We ran r2SCAN+rVV10 on monoclinic KNdGeS$_{4}$ [P2$_{1}$] and found that its electrons per atom (filled shells, S 3p) is 4.7 and its band centre from the valence band top (filled shells, S 3p) is -1.75 eV.
We ran r²SCAN on orthorhombic Li$_{3}$TcO$_{4}$ [Pmmn] and found that its electrons per atom (filled shells, Tc 4d) is 4.6, its band centre from the valence band top (filled shells, Tc 4d) is -4.76 eV, its electrons per atom (filled shells, O 2p) is 5.0 and its band centre from the valence band top (filled shells, O 2p) is -4.14 eV.
We ran r²SCAN on LaMoO4Br [Pc] and found that its electrons per atom (filled shells, La 5d) is 1.1, its band centre from the valence band top (filled shells, La 5d) is -3.43 eV, its electrons per atom (filled shells, La 4f) is 0.2, its band centre from the valence band top (filled shells, La 4f) is -2.59 eV, its electrons per atom (filled shells, Mo 4d) is 3.4 and its band centre from the valence band top (filled shells, Mo 4d) is -5.15 eV.
We ran r²SCAN on cubic ZrIrPdZn [F$\bar{4}$3m] and found that its electrons per atom (filled shells, Zn 3d) is 10 and its band centre from the Fermi level (filled shells, Zn 3d) is -7.31 eV.
When monoclinic C$_{16}$H$_{20}$BrN [P2$_{1}$] is calculated with r2SCAN+rVV10, the electrons per atom (filled shells, C 2p) is 2.9, the band centre from the valence band top (filled shells, C 2p) is -4.44 eV, the electrons per atom (filled shells, H 1s) is 0.7, the band centre from the valence band top (filled shells, H 1s) is -4.85 eV, the electrons per atom (filled shells, N 2p) is 3.6 and the band centre from the valence band top (filled shells, N 2p) is -3.17 eV.
When beta-CdP2 [P43212] is calculated with r²SCAN, the electrons per atom (filled shells, Cd 4d) is 10, the band centre from the valence band top (filled shells, Cd 4d) is -8.36 eV, the electrons per atom (filled shells, P 3p) is 3.8 and the band centre from the valence band top (filled shells, P 3p) is -3.34 eV.
When orthorhombic Ag$_{2}$Au$_{3}$In [Cmmm] is calculated with r²SCAN, the electrons per atom (filled shells, Ag 4d) is 9.9, the band centre from the Fermi level (filled shells, Ag 4d) is -4.68 eV, the electrons per atom (filled shells, Au 5d) is 9.7, the band centre from the Fermi level (filled shells, Au 5d) is -4.57 eV, the electrons per atom (filled shells, In 5s) is 1.3 and the band centre from the Fermi level (filled shells, In 5s) is -6.11 eV.
When EuRu(PO4)2 [C2/m] is calculated with r²SCAN, the electrons per atom (filled shells, Eu 5d) is 0.8, the band centre from the Fermi level (filled shells, Eu 5d) is -5.46 eV, the electrons per atom (filled shells, Eu 4f) is 6.6, the band centre from the Fermi level (filled shells, Eu 4f) is -0.71 eV, the electrons per atom (filled shells, Ru 4d) is 6.0 and the band centre from the Fermi level (filled shells, Ru 4d) is -3.30 eV.
When LiEr2(SO4)2F3 [Pbcn] is calculated with r²SCAN, the electrons per atom (filled shells, F 2p) is 5.6 and the band centre from the valence band top (filled shells, F 2p) is -3.33 eV.
When tetragonal Fr$_{2}$SrF$_{4}$ [I4/mmm] is calculated with r²SCAN, the electrons per atom (filled shells, F 2p) is 5.8 and the band centre from the valence band top (filled shells, F 2p) is -0.72 eV.
When hexagonal Y$_{3}$NiPt$_{2}$In$_{3}$ [P$\bar{6}$2m] is calculated with r²SCAN, the electrons per atom (filled shells, In 5s) is 1.1, the band centre from the Fermi level (filled shells, In 5s) is -5.88 eV, the electrons per atom (filled shells, In 5p) is 2.3 and the band centre from the Fermi level (filled shells, In 5p) is -2.64 eV.
We ran r²SCAN on monoclinic Sc$_{2}$Pd$_{2}$GaAl$_{3}$ [Cm] and found that its electrons per atom (filled shells, Sc 3d) is 1.8, its band centre from the Fermi level (filled shells, Sc 3d) is -1.85 eV, its electrons per atom (filled shells, Pd 4d) is 9.3, its band centre from the Fermi level (filled shells, Pd 4d) is -4.02 eV, its electrons per atom (filled shells, Ga 4s) is 1.1 and its band centre from the Fermi level (filled shells, Ga 4s) is -6.81 eV.
When monoclinic SrRhZn$_{11}$ [C2/m] is calculated with r²SCAN, the electrons per atom (filled shells, Rh 4d) is 8.9, the band centre from the Fermi level (filled shells, Rh 4d) is -2.54 eV, the electrons per atom (filled shells, Zn 3d) is 10 and the band centre from the Fermi level (filled shells, Zn 3d) is -7.64 eV.
We ran r2SCAN+rVV10 on rhombohedral Ga$_{2}$BiAs [R3m] and found that its electrons per atom (filled shells, Ga 4s) is 1.1, its band centre from the Fermi level (filled shells, Ga 4s) is -7.15 eV, its electrons per atom (filled shells, Ga 4p) is 1.9, its electrons per atom (filled shells, Bi 6s) is 1.5, its band centre from the Fermi level (filled shells, Bi 6s) is -11.36 eV and its electrons per atom (filled shells, Bi 6p) is 3.3.
When orthorhombic TaNiTe$_{5}$ [Cmcm] is calculated with r2SCAN+rVV10, the electrons per atom (filled shells, Ni 3d) is 8.8, the band centre from the Fermi level (filled shells, Ni 3d) is -2.38 eV, the electrons per atom (filled shells, Ta 5d) is 4.1, the band centre from the Fermi level (filled shells, Ta 5d) is -2.82 eV, the electrons per atom (filled shells, Te 5s) is 1.9 and the band centre from the Fermi level (filled shells, Te 5s) is -11.45 eV.
When rhombohedral Li$_{6}$TeO$_{6}$ [R$\bar{3}$] is calculated with r²SCAN, the electrons per atom (filled shells, Te 5s) is 0.7, the band centre from the valence band top (filled shells, Te 5s) is -8.61 eV, the electrons per atom (filled shells, Te 5p) is 1.3, the band centre from the valence band top (filled shells, Te 5p) is -4.76 eV, the electrons per atom (filled shells, O 2p) is 5.2 and the band centre from the valence band top (filled shells, O 2p) is -1.78 eV.
We ran r2SCAN+rVV10 on C3H4N3ORbS3 [P-1] and found that its electrons per atom (filled shells, Rb 4p) is 6.0, its band centre from the valence band top (filled shells, Rb 4p) is -9.57 eV, its electrons per atom (filled shells, C 2p) is 2.1, its band centre from the valence band top (filled shells, C 2p) is -6.59 eV, its electrons per atom (filled shells, O 2p) is 5.0 and its band centre from the valence band top (filled shells, O 2p) is -4.61 eV.
We ran r²SCAN on tetragonal YAgAs$_{2}$ [I4/mmm] and found that its electrons per atom (filled shells, Y 4d) is 2.0, its electrons per atom (filled shells, Ag 4d) is 9.8, its band centre from the Fermi level (filled shells, Ag 4d) is -4.67 eV, its electrons per atom (filled shells, As 4s) is 1.6, its band centre from the Fermi level (filled shells, As 4s) is -10.68 eV and its electrons per atom (filled shells, As 4p) is 3.7.
We ran r2SCAN+rVV10 on monoclinic RbAcSiTe$_{4}$ [P2$_{1}$/m] and found that its electrons per atom (filled shells, Rb 4p) is 6.0, its band centre from the valence band top (filled shells, Rb 4p) is -11.24 eV, its electrons per atom (filled shells, Ac 6d) is 1.8, its electrons per atom (filled shells, Ac 5f) is 0.4, its band centre from the valence band top (filled shells, Ac 5f) is -2.94 eV and its electrons per atom (filled shells, Si 3p) is 2.5.
We ran r²SCAN on orthorhombic MoCoNi$_{6}$ [Amm2] and found that its electrons per atom (filled shells, Mo 4d) is 5.4, its band centre from the Fermi level (filled shells, Mo 4d) is -3.66 eV, its electrons per atom (filled shells, Co 3d) is 7.7, its band centre from the Fermi level (filled shells, Co 3d) is -2.70 eV, its electrons per atom (filled shells, Ni 3d) is 8.8 and its band centre from the Fermi level (filled shells, Ni 3d) is -2.22 eV.
We ran r²SCAN on orthorhombic TiFeSn [Pnma] and found that its electrons per atom (filled shells, Ti 3d) is 3.0, its band centre from the Fermi level (filled shells, Ti 3d) is -1.87 eV, its electrons per atom (filled shells, Fe 3d) is 6.8, its band centre from the Fermi level (filled shells, Fe 3d) is -2.87 eV, its electrons per atom (filled shells, Sn 5s) is 1.4 and its band centre from the Fermi level (filled shells, Sn 5s) is -8.56 eV.
We ran r2SCAN+rVV10 on C6H10CuN8O6 [P-1] and found that its electrons per atom (filled shells, N 2p) is 3.6, its band centre from the valence band top (filled shells, N 2p) is -5.59 eV, its electrons per atom (filled shells, H 1s) is 0.4 and its band centre from the valence band top (filled shells, H 1s) is -7.80 eV.
We ran r2SCAN+rVV10 on C15H11ClO2 [P21] and found that its electrons per atom (filled shells, Cl 3p) is 5.1 and its band centre from the valence band top (filled shells, Cl 3p) is -2.87 eV.
We ran r²SCAN on tetragonal Sc$_{7}$Sn$_{3}$N$_{2}$ [I4/mmm] and found that its electrons per atom (filled shells, N 2p) is 4.2 and its band centre from the Fermi level (filled shells, N 2p) is -4.71 eV.
When monoclinic Y$_{8}$RuAg$_{2}$ [C2/m] is calculated with r²SCAN, the electrons per atom (filled shells, Y 4d) is 2.1, the band centre from the Fermi level (filled shells, Y 4d) is -1.26 eV, the electrons per atom (filled shells, Ru 4d) is 7.5, the band centre from the Fermi level (filled shells, Ru 4d) is -1.93 eV, the electrons per atom (filled shells, Ag 4d) is 9.7 and the band centre from the Fermi level (filled shells, Ag 4d) is -5.18 eV.
When triclinic C$_{24}$H$_{20}$Cl$_{2}$N$_{4}$ [P$\bar{1}$] is calculated with r2SCAN+rVV10, the electrons per atom (filled shells, Cl 3p) is 5.0 and the band centre from the valence band top (filled shells, Cl 3p) is -3.18 eV.
When tetragonal Ba$_{2}$Sr$_{5}$Bi$_{3}$O$_{2}$ [I4/mmm] is calculated with r2SCAN+rVV10, the electrons per atom (filled shells, Ba 5p) is 6.0, the band centre from the Fermi level (filled shells, Ba 5p) is -14.84 eV, the electrons per atom (filled shells, Bi 6s) is 1.8, the band centre from the Fermi level (filled shells, Bi 6s) is -11.23 eV, the electrons per atom (filled shells, Bi 6p) is 4.8 and the band centre from the Fermi level (filled shells, Bi 6p) is -2.73 eV.
When rhombohedral BaPd$_{2}$Ge [R$\bar{3}$m] is calculated with r²SCAN, the electrons per atom (filled shells, Ba 5p) is 6.0, the band centre from the Fermi level (filled shells, Ba 5p) is -13.89 eV, the electrons per atom (filled shells, Pd 4d) is 9.4, the band centre from the Fermi level (filled shells, Pd 4d) is -3.18 eV, the electrons per atom (filled shells, Ge 4s) is 1.5 and the band centre from the Fermi level (filled shells, Ge 4s) is -8.89 eV.
We ran r²SCAN on stannite-type Cu$_{2}$HgSnS$_{4}$ and found that its electrons per atom (filled shells, Sn 5p) is 2.0, its electrons per atom (filled shells, S 3p) is 4.8 and its band centre from the Fermi level (filled shells, S 3p) is -4.08 eV.
We ran r2SCAN+rVV10 on (N2H6)(C2O2N8) [P-1] and found that its electrons per atom (filled shells, N 2p) is 3.1 and its band centre from the valence band top (filled shells, N 2p) is -5.36 eV.
We ran r2SCAN+rVV10 on Ba2BN2Br [R-3m] and found that its electrons per atom (filled shells, Ba 5p) is 6.0, its band centre from the valence band top (filled shells, Ba 5p) is -11.74 eV, its electrons per atom (filled shells, B 2p) is 1.6, its band centre from the valence band top (filled shells, B 2p) is -2.50 eV, its electrons per atom (filled shells, N 2p) is 4.5 and its band centre from the valence band top (filled shells, N 2p) is -1.83 eV.
We ran r2SCAN+rVV10 on C26H36Cd2N2Se6 [P-1] and found that its electrons per atom (filled shells, N 2p) is 2.3, its band centre from the valence band top (filled shells, N 2p) is -7.88 eV, its electrons per atom (filled shells, H 1s) is 0.6, its band centre from the valence band top (filled shells, H 1s) is -6.82 eV, its electrons per atom (filled shells, Cd 4d) is 10 and its band centre from the valence band top (filled shells, Cd 4d) is -8.28 eV.